First-principles data

[r2SCAN meta-GGA] Mg3Rh3Bi in R-3m, Au substituting for Bi, 1 in 4: unit-cell edge length a = 8.863 angstrom, c lattice constant = 5.372 angstrom, avg. dopant–NN distance (6 neighbors) = 2.749 angstrom, ΔV/V (per-atom volumes) = -1.642 %
[DFT (PBEsol)] BeCd3S4 in P-43m, Bi substituting for S, 1 in 16: total spin magnetic moment of the cell = 1 Bohr magnetons, maximum local spin moment = 0.169 Bohr magnetons
[SevenNet-0 (machine-learned potential)] CaY₂AlO in No. 123: atomic volume = 22 Å³ per atom
[MACE-MPA-0 (machine-learned potential)] Sn₃Ge₂Se₁₀ in No. 164, point defect Ga_{Sn} (site 2 of 2), 1 in 9 (remark: doubtful: it includes the strain energy of another functional's geometry): substitution energy E_sub = 0.5 eV
[r2SCAN meta-GGA] Ag2BiInS4 in Pmn21, Cl substituting for S (site 2 of 3), 12.5% Cl: unit-cell edge length a = 8.757 angstrom, lattice parameter b = 7.032 angstrom, c lattice constant = 6.923 angstrom, avg. dopant–NN distance (4 neighbors) = 2.856 angstrom, ΔV/V (per-atom volumes) = 2.470 %
[DFT (PBEsol)] In₂GaP₃ in No. 31, point defect Si_{Ga}, 1 in 4 (remark: doubtful): substitution energy E_sub = 1.0 eV
[r2SCAN+D3(BJ)-ATM] (10-10) Y₃CuAl₅ surface in No. 189, 6.0 Å film: workfunction = 3.4 eV
[DFT (PBEsol)] CrTiWN3 in P3m1, Ni substituting for Cr, 1 in 4: DOS near EF (about ±0.4 eV) = 0.509 states/eV per atom, near-EF spin polarization = 9.84 %, total spin magnetic moment of the cell = 2.447 Bohr magnetons, maximum local spin moment = 0.674 Bohr magnetons